Simulation summary

tetragonal MgLa2Sn9 (#123), Pb on the Sn site (site 3 of 4), 1-in-18 replacement; HSE06; DOS within ~0.4 eV of EF: 0.426 states/eV per atom
monoclinic ordered PtSe1.5Te0.5 (#10); HSE06; DOS within ~0.4 eV of EF: 0.189 states/eV per atom